First-principles data

| Formula | System | Functional | Remark | Result |
|---|---|---|---|---|
| GaP (F-43m) with Cd on 3.12% of the Ga sites (7.7×10²⁰ cm⁻³) | periodic array of neutral dopants, at the undoped r2SCAN lattice, no spin-orbit coupling | HSE06 on r2SCAN geometries | not checked against measurements | Fermi level below the valence band edge (undoped host with as many holes in jellium) 0.223 eV |
| zinc-doped germanium (Fd-3m) with a substitutional dopant concentration of 6.8×10²⁰ cm⁻³ (1.56 at.%) | periodic dopants in the neutral charge state, undoped r2SCAN lattice vectors, spin-orbit effects omitted, bottom of the conduction band taken at L | LAK on r2SCAN geometries | not checked against measurements; the Fermi level is uncertain | Fermi level below the valence band edge 0.438 eV; Fermi level below the conduction band edge 1.056 eV |
| magnesium-doped AlSb (F-43m) with a dopant concentration of 5.4×10²⁰ atoms/cm³ (3.12% of the aluminum replaced) | ordered doping with neutral centers, lattice parameters constrained to undoped r2SCAN+rVV10 values, excluding spin-orbit coupling | LAK on r2SCAN geometries | not checked against measurements | Fermi level below the valence band edge (undoped host with as many holes in jellium) 0.180 eV |
| heavily Mg-doped InAlP2 (P-4m2) with 3.12% substitution on the Al sublattice (3.4×10²⁰ cm⁻³) | ordered alloy phase, periodic dopants in the neutral charge state, undoped r2SCAN lattice vectors, spin-orbit effects omitted | TASK on r2SCAN geometries | not checked against measurements | Fermi level below the valence band edge 0.146 eV; Fermi level below the conduction band edge 2.706 eV |
| Sb-doped 2H-WSe2 (P63/mmc) with 1% of Se sites substituted (3.2×10²⁰ cm⁻³) | periodically doped bulk layered solid, neutral dopants, cell held at the pristine r2SCAN+rVV10 size and shape, no spin-orbit interaction | TASK on r2SCAN+rVV10 geometries | not checked against measurements; the sampled k-points may miss some valleys | Fermi level below the valence band edge (undoped host with as many holes in jellium) 0.210 eV |
| magnesium-doped BAs (F-43m) with a dopant concentration of 5.7×10²⁰ atoms/cm³ (1.56% of the boron replaced) | periodically doped with neutral impurities, r2SCAN cell parameters from before doping, excluding SOC | DFT-r2SCAN | not checked against measurements | Fermi level below the valence band edge (undoped host with as many holes in rigid bands) 0.252 eV; density of states at the Fermi level (undoped host with as many holes in rigid bands) 3.5e+21 per eV per cm³ |